At the DFT-PBEsol level, Cl3HRb4 (space group Cmmm, orthorhombic) (at p = 4 GPa) shows an average volume per atom of 28.0 Å3/atom.
At the DFT-HSE06 level, the lanthanum cobalt germanide LaCoGe (space group P4/nmm, tetragonal) shows a density of states N(E) averaged over approximately EF ± 0.4 eV of 0.286 states/eV per atom, a degree of spin polarisation around EF of -3.72 % and a maximum local spin moment of 1.952 μ_B.
At the DFT-PBEsol level, ordered Sr1.75Ca0.25As (space group R3m, rhombohedral) shows a stiffness matrix element C33 of 20.79 GPa, a stiffness matrix element C44 of 3.70 GPa, a Hill-averaged Poisson ratio of 0.286, a vL (polycrystal) of 2.930 km s⁻¹, a transverse acoustic velocity vT in polycrystalline form of 1.605 km s⁻¹ and a Debye temperature from elastic wave velocities of 153.4 K.
At the DFT-HSE06 level, intermetallic HfAg2In (space group Fm-3m, cubic) shows a density of states N(E) averaged over approximately EF ± 0.2 eV of 0.337 states/eV per atom and a mean carrier speed at the Fermi energy of 7.364 10⁵ m/s.
At the PET-OMat-S (machine-learned potential) level, the indium tin antimonide InSnSb2 (space group R-3m, rhombohedral) shows a polycrystalline shear modulus in the Voigt-Reuss-Hill approximation of 16.59 GPa, a polycrystalline Young's modulus (Hill) of 45.06 GPa, a stiffness matrix element C11 of 75.48 GPa, a stiffness matrix element C12 of 33.83 GPa, a stiffness matrix element C13 of 48.27 GPa and a stiffness matrix element C33 of 63.50 GPa.
According to DFT-r2SCAN, intermetallic TiTa2Al2 (space group P4/mbm, tetragonal) has a density of states N(E) averaged over approximately EF ± 0.2 eV of 0.582 states/eV per atom.
According to SCAN+rVV10, B19 TiPt (space group Pmma) has a calculated energy band gap of 0.00 eV.
At the DFT-HSE06 level, the scandium hafnium selenide Sc2HfSe4 (space group Cmmm, orthorhombic) shows a density of states N(E) averaged over approximately EF ± 0.2 eV of 0.370 states/eV per atom.
According to DFT-HSE06, intermetallic AuPd4 (space group I4/mmm, tetragonal) has a calculated energy band gap of 0.00 eV.
At the HSEsol level, Mg3ZnCd (space group Imm2) (at 1 GPa) shows a density of states N(E) averaged over approximately EF ± 0.2 eV of 0.255 states/eV per atom.
According to mBJ, ordered Mg0.5Zn0.5Te (space group P-4m2, tetragonal) (2:2 superlattice) has a calculated energy band gap of 2.75 eV.
According to DFT-HSE06, the thallium cadmium zinc fluoride Tl2CdZnF6 (space group P4/mmm, tetragonal) (at p = 4 GPa) has a calculated Eg^dir of 5.175 eV.